Within r²SCAN-D4//ωB97X-D3(BJ), the gas-phase DEA reaction e⁻ + BCl → B + Cl⁻ (remark: not checked against measurements) is found to have a thermochemical onset at 0 K of 1.68 eV.
a single Cu adatom on one layer of pseudomorphic Nb on Mo(110) was studied in r²SCAN+rVV10 (remark: not checked against measurements; the added element's arrangement is assumed), where its adatom migration barrier for hopping in the most favourable direction equals 0.251 eV.
AlN in the flat-layer P6_3/mmc-type hexagonal structure (planarity imposed), 33.3% of cation sites occupied by Y (zero pressure, one Al₃₂Y₁₆N₄₈ SQS) was studied in GGA-PBEsol (remark: the same calculation in HSE06 missed its lab check), where its calculated band gap (counting any defect levels) equals 1.45 eV.
Within r²SCAN+rVV10, the reaction Mo(NtBu)2(NMe2)* + H2 → MoH(NtBu)2* + HNMe2 on AlN(0001), with NH2 on three in four of the top Al atoms and NH3 on the rest, carrying the product of N-H* + Mo(NtBu)2(NMe2)2 → N-Mo(NtBu)2(NMe2)* + HNMe2 (1.00 nm² cell) (remark: not checked against measurements; the adsorbed and transition states count from slightly different forms of the surface; the polar slab has an unscreened field; the precursor's own reaction is doubtful; the reference surface relaxed to a lower form) is found to have an activation barrier from the adsorbed state of 1.70 eV.
dissociative electron capture by gaseous CHF₃ to give CHF₂ + F⁻ was studied in CCSD(T)//ωB97X-D3(BJ) (remark: not checked against measurements), where its thermochemical onset at 0 K equals 2.08 eV.
the tetragonal polymorph of ZrO₂ (P42/nmc) with 6.25% of its cation sites taken by Ga and 6.25% by Ta (zero pressure, one Zr₂₈Ga₂Ta₂O₆₄ SQS) was studied in GGA-PBEsol (remark: the same calculation in r2SCAN+rVV10 missed its lab check; the cell is held, and may deform if free), where its ⟨ε^S⟩, static relative permittivity equals 55.1, its smallest eigenvalue of the static ε_r tensor at zero strain change equals 19.0, its intermediate principal low-frequency dielectric constant at constant strain, ionic plus electronic equals 69.3 and its maximum principal static dielectric constant, strain-clamped equals 77.0.
Within PBE0-D3(BJ)//ωB97X-D3(BJ), the gas-phase dissociation Al(NEtMe)3 → Al(NEtMe)2 + NEtMe (remark: not checked against measurements) is found to have a bond dissociation energy (BDE) at 0 K of 3.70 eV.
Within r²SCAN-D4//ωB97X-D3(BJ), the gas-phase protolysis Ir(Me-amd)(CO)2 + N2H4 → Ir(NH2NH)(CO)2 + HMe-amd (HMe-amd: N,N'-dimethylacetamidine, Me-amd: N,N'-dimethylacetamidinate) (remark: the same calculation in ωB97M-V missed its lab check on transition metals' reaction enthalpies) is found to have a Δ_rH(298 K) of 49.9 kJ/mol.
Within r²SCAN+rVV10, NiAl (110) surface, bare before adsorption, with 17.3 × 10¹⁴ F atoms/cm² adsorbed (0.92 nm² supercell) (remark: a rebuilt layer, which a real surface needn't reach) is found to have a Q_Bader (mean) of added F bound to 2 Al of -0.92 e and an average F-Al distance for added F with 2 bonded Al neighbors of 1.833 Å.
Within ωB97M-V//ωB97X-D3(BJ), the F⁻ + SnO⁺ ion-pair channel of gas-phase SnOF under electron impact (remark: not checked against measurements) is found to have a thermochemical onset at 0 K of 9.22 eV.
one tungsten atom replacing a host atom in the outermost atomic plane of the stepped (10-15) face of ruthenium was studied in rev-vdW-DF2, where its W height above the topmost atoms of the clean surface equals -0.03 Å, its shift of W from its lattice site equals 0.05 Å, its d_min(W–Ru) equals 2.49 Å, its Bader charge on W equals 0.60 e and its maximum displacement of the host atoms equals 0.04 Å.
Within ωB97M-V//ωB97X-D3(BJ), dissociative electron capture by gaseous CHF₂I to give CF₂I + H⁻ (remark: not checked against measurements) is found to have a thermochemical onset at 0 K of 3.41 eV.